First-principles data

| Formula | Case | Method | Remark | Result |
|---|---|---|---|---|
| Si-doped InN (P63mc, 6.25% of In sites substituted, 2.0×10²¹ cm⁻³) | without spin-orbit coupling, periodic arrangement of neutral dopant atoms, undoped bulk r2SCAN cell dimensions | TASK on r2SCAN geometries | not checked against measurements | height of the Fermi level above the conduction band bottom for rigid-band doping of the pure crystal to the same free-electron density 2.061 eV; D(EF) for rigid bands of the pure host at matched electron density 2.7e+21 per eV per cm³ |
| Te-doped InSb (F-43m, 9.0×10²⁰ cm⁻³, 6.25% of Sb sites substituted) | regular array of uncharged dopant atoms, r2SCAN+rVV10-optimized cell of the undoped host, spin-orbit effects omitted | LAK on r2SCAN geometries | not checked against measurements; the sampled k-points may miss some valleys | Fermi energy measured from the bottom of the conduction band in the dopant-free host with as many added electrons and a uniform neutralizing background 0.996 eV |
| Zn2SnO4 (P4122) with Ce on 12.5% of the Zn sites (3.1×10²¹ cm⁻³) | periodic array of neutral dopants, site beside 4 O, at the undoped r2SCAN lattice, no spin-orbit coupling | r²SCAN | not checked against measurements | Fermi energy measured from the bottom of the conduction band in the dopant-free host with as many added electrons and a uniform neutralizing background 1.935 eV |
| BAs (F-43m) with a substitutional tin concentration of 2.3×10²¹ cm⁻³ (6.25% of the boron sublattice) | without spin-orbit coupling, periodic arrangement of neutral dopant atoms, undoped bulk r2SCAN cell dimensions | HSE06 on r2SCAN geometries | not checked against measurements; the Fermi level is uncertain | height of the Fermi level above the conduction band bottom 0.451 eV |
| I-doped SnO2 (P42/mnm, 2.08% of O sites substituted, 1.1×10²¹ cm⁻³) | periodic charge-neutral dopants, lattice of the undoped crystal from r2SCAN, site point group m, no spin-orbit coupling | r²SCAN | not checked against measurements; another form is close in energy, and other methods may prefer it | height of the Fermi level above the conduction band bottom for rigid-band doping of the pure crystal to the same free-electron density 1.293 eV; D(EF) for rigid bands of the pure host at matched electron density 1.8e+21 per eV per cm³ |
| cubic SrTiO3 (Pm-3m) with a 12.5% Ta fraction on the Ti sublattice (2.1×10²¹ cm⁻³) | without spin-orbit coupling, periodic arrangement of neutral dopant atoms, undoped bulk r2SCAN cell dimensions | TASK on r2SCAN geometries | not checked against measurements; forms that distort the whole host were lower | height of the Fermi level above the conduction band bottom 0.221 eV |
| heavily doped InGaZnO4 (R3m) in which 1.4×10²¹ tantalum atoms per cm³ replace 11.1% of the zinc atoms | Ga and Zn on separate crystal planes, periodically arranged neutral dopants, cell fixed to the undoped r2SCAN one, site point group m, spin-orbit interaction omitted | HSE06 on r2SCAN geometries | not checked against measurements; another form is close in energy, and other methods may prefer it | height of the Fermi level above the conduction band bottom 1.943 eV |
| cubic BN (F-43m) with a 6.25% Se fraction on the N sublattice (5.3×10²¹ cm⁻³) | without spin-orbit coupling, periodic arrangement of neutral dopant atoms, undoped bulk r2SCAN cell dimensions | HSE06 on r2SCAN geometries | not checked against measurements | height of the Fermi level above the conduction band bottom for rigid-band doping of the pure crystal to the same free-electron density 1.160 eV; D(EF) for rigid bands of the pure host at matched electron density 7.8e+21 per eV per cm³ |
| GaP (F-43m) with S on 6.25% of the P sites (1.5×10²¹ cm⁻³) | periodic array of neutral dopants, at the undoped r2SCAN lattice, no spin-orbit coupling | r²SCAN | not checked against measurements; the sampled k-points may miss some valleys | height of the Fermi level above the conduction band bottom 0.299 eV |
| Zn2SnO4 (P4122) with Mo at 1.5×10²¹ cm⁻³ on 6.25% of Zn sites | ordered neutral dopants, site CN = 6 (O neighbors), undoped-host lattice (r2SCAN), w/o SOC | LAK on r2SCAN geometries | not checked against measurements | height of the Fermi level above the conduction band bottom 1.316 eV |
| Sb_Ge-doped rutile-type GeO2 (P42/mnm) at 2.08% Ge-site occupancy (7.5×10^20 cm^-3) | without spin-orbit coupling, periodic arrangement of neutral dopant atoms, undoped bulk r2SCAN cell dimensions | LAK on r2SCAN geometries | not checked against measurements | Fermi energy measured from the bottom of the conduction band in the dopant-free host with as many added electrons and a uniform neutralizing background 0.874 eV |
| α-Ga2O3 (R-3c) with Zr on 3.12% of the Ga sites (1.3×10²¹ cm⁻³) | periodic array of neutral dopants, at the undoped r2SCAN lattice, no spin-orbit coupling | LAK on r2SCAN geometries | not checked against measurements | height of the Fermi level above the conduction band bottom 1.205 eV |